Calculated properties

[SevenNet-l3i5 (machine-learned potential)] CaNi4Sb2 (I4/mcm): elastic constant C44 = 32.09 GPa, Poisson's ratio (Hill average) = 0.372, longitudinal speed of sound in a polycrystal = 4.435 km/s, transverse speed of sound in a polycrystal = 2.004 km/s, elastic Debye temperature = 264.1 K
[r²SCAN] RbK2ReO4 (I-4, no. 82): elastic constant C44 = 12.98 GPa, Poisson's ratio (Hill average) = 0.307, longitudinal speed of sound in a polycrystal = 3.526 km/s, transverse speed of sound in a polycrystal = 1.862 km/s, elastic Debye temperature = 230.9 K
[MACE-MPA-0 (machine-learned potential)] IrZnIn2 (P63/mmc): elastic constant C44 = 25.28 GPa, Poisson's ratio (Hill average) = 0.369, longitudinal speed of sound in a polycrystal = 3.726 km/s, transverse speed of sound in a polycrystal = 1.697 km/s, elastic Debye temperature = 214.1 K
[EAM (force field)] NiCu3Al3 (R3m, no. 160) (remark: doubtful: it relaxed to a cell whose proportions differ from the given one's by over 8%): elastic constant C44 = 23.18 GPa, Poisson's ratio (Hill average) = 0.365, longitudinal speed of sound in a polycrystal = 4.559 km/s, transverse speed of sound in a polycrystal = 2.100 km/s, elastic Debye temperature = 292.8 K
[EAM (force field)] PtNi2Cu3 (P-6m2): elastic constant C44 = 39.15 GPa, Poisson's ratio (Hill average) = 0.338, longitudinal speed of sound in a polycrystal = 4.215 km/s, transverse speed of sound in a polycrystal = 2.084 km/s, elastic Debye temperature = 304.8 K
[MACE-MPA-0 (machine-learned potential)] MnPd4Cu4 (I4/mmm): elastic constant C44 = 87.18 GPa, Poisson's ratio (Hill average) = 0.324, longitudinal speed of sound in a polycrystal = 4.770 km/s, transverse speed of sound in a polycrystal = 2.434 km/s, elastic Debye temperature = 338.0 K
[PET-OMat-S (machine-learned potential)] Ti2PtNi2 (P4/mbm, no. 127): elastic constant C44 = 77.90 GPa, Poisson's ratio (Hill average) = 0.323, longitudinal speed of sound in a polycrystal = 5.307 km/s, transverse speed of sound in a polycrystal = 2.717 km/s, elastic Debye temperature = 379.0 K
[SevenNet-0 (machine-learned potential)] Au4In5Sn3 (R3m): elastic constant C44 = 7.48 GPa, Poisson's ratio (Hill average) = 0.436